Calculated properties

Li2Hg (P6222), (0001) surface / r2SCAN / work function φ 3.6 eV